{"compound": "Ni4O8Sr", "space_group": "R-3m, #166", "system": "start: r²SCAN+U", "method": "DFT (r2SCAN+U)", "E_g (r2SCAN+U starting point of G0W0) [eV]": 0.55}